Crystal & System & Theory & Remark & Ge–Se distance (attacked atom to leaving atom) [Å] & Distance between the attacked Ge and the S of the molecule [Å] & Distance d(S–H) between the molecule's S and the H being transferred [Å] & Distance between the leaving Se and the transferred H [Å] \\
\hline
amorphous GeSe2 & reaction Ge-Se + H2S → Ge-SH + H-Se of one molecule with one Ge-Se bond, at one 2.36 Å bond picked as typical, with the attacked Ge bonded to 4 Se, and the leaving Se to 2 Ge at an angle of 102° to the bond, with the molecule beside it, before it reacts & r2SCAN+rVV10 & a learned potential made the glass & 2.37 & 3.28 & 1.35 & 4.02 \\